Simulation summary

Task: estimate the GGA-PBEsol result for the HfZrAg (1 0 0) surface (I4mm, #107) (d<sub>slab</sub> = 6.4 Å).
Answer: surface formation energy 1.92 J/m2

Q: What does r²SCAN give for a Hf-for-In substitution (HfIn) (site 2 of 5) in In<sub>5</sub>Al<sub>2</sub>PAs<sub>6</sub> (Imm2, #44) (sublattice concentration 1/10)?
A: The a is 4.194 Å, the lattice constant b is 4.197 Å, the lattice constant c is 42.08 Å, the avg. dopant–NN distance (4 neighbors) is 2.579 Å and the change in cell volume per atom is 0.304 %.

Task: estimate the WC result for a S-for-Cl substitution (SCl) in Rb<sub>2</sub>TiCl<sub>4</sub>Br<sub>2</sub> (I4/mmm, #139) (sublattice concentration 1/16) (remark: doubtful: it includes the strain energy of another functional's geometry).
Answer: energy of substitution 2.61 eV

Q: What does GGA-PBEsol give for the (010) surface of Na2ZrSe3 (C2/m) (6.0 Å film)?
A: The calculated lowest direct band-gap energy E<sub>dir</sub> is 0.722 eV.

Task: estimate the PET-MAD-S 1.6 (machine-learned potential) result for the Ba<sub>2</sub>ThCu<sub>2</sub>S<sub>5</sub> (0 1 0) surface (C2/m, #12) (d<sub>slab</sub> = 6.1 Å).
Answer: surface formation energy 0.96 J/m2

Task: estimate the PBE0 result for a Zn-for-Ta substitution (ZnTa) in B-tantalum pentoxide (sublattice concentration 1/12).
Answer: calculated highest occupied to lowest unoccupied eigenvalue gap 2.838 eV, total magnetic moment per cell 3 Bohr magnetons and maximum site-projected spin moment 1.387 Bohr magnetons

Task: estimate the optPBE-vdW result for an Au-for-Zn substitution (AuZn) in Ca<sub>2</sub>MgZnBi<sub>4</sub> (C2, #5) (sublattice concentration 1/4) (remark: doubtful: it includes the strain energy of another functional's geometry).
Answer: energy of substitution -0.52 eV

Task: estimate the HSE result for the wolframite-type iron(II) molybdate (1 1 0) surface (d<sub>slab</sub> = 7.1 Å) (remark: doubtful).
Answer: calculated bandgap energy 0.60 eV